Simulation summary

formula	space group	case	functional	remark	result
clean Si(100)-p(2×2) surface with asymmetric dimers	-	surface Si atom (bonded to 3 Si, and to Ta of the adsorbate; 0.2 Å below the adsorbate-free surface's top heavy atom) beside intact adsorbed Ta(NtBu)(NEt2)3, adsorbate coverage of 0.42 per nm²	r²SCAN on r²SCAN+rVV10 geometries	at best metastable, as a reacted form is lower	Bader charge of Si (ground state) -0.07 e; Bader charge of Si (with the core hole, counting its charge) -1.34 e
I adsorbed on clean InP(110), coverage 1.4 nm⁻²	-	reaction I(g) → I(surface), periodic surface cell, 1.47 nm² in area	RPBE//r²SCAN+rVV10	r2SCAN+rVV10 missed its lab check on metals	mean reaction energy (from zero up to this coverage) -1.70 eV
monoclinic HfO2	-	tantalum–lanthanum defect pair (Ta_{Hf}–La_{Hf}), charge -1, spin 1/2, about C1 symmetry, nucleus: O with 1 Ta at 2.04 Å and 2 Hf at 2.08 to 2.13 Å, 2.04 Å from the atom with the most spin	r²SCAN on HSE06 geometries	the sign means little, as η is near 1	quadrupole coupling eQVzz/h of ¹⁷O -1.61 MHz
C	#227	substitutional zinc dopant, charge 0, spin 1, about C2v symmetry, nucleus: Zn with 4 C at 1.78 to 1.84 Å, part of the defect, 1.84 Å from the atom with the most spin	HSE06	the isotropic part lacks core polarization	principal ⁶⁷Zn hyperfine value (smallest in size) -31.7 MHz; principal ⁶⁷Zn hyperfine value (middle in size) -35.0 MHz; principal ⁶⁷Zn hyperfine value (largest in size) -68.5 MHz